* Cd3 Se2 Te1(010) surface (Imm2, orthorhombic), thickness t = 19.8 Å: HSE06 γ_surf 0.32 J/m^2